Q: What does SevenNet-l3i5 (machine-learned potential) give for Cs2HfS3 (P21/m) (-2.25% uniaxial strain along [001])?
A: The energy relative to the unstrained structure is 1.647 meV/atom and the uniaxial stress (tension positive) is -0.750 GPa.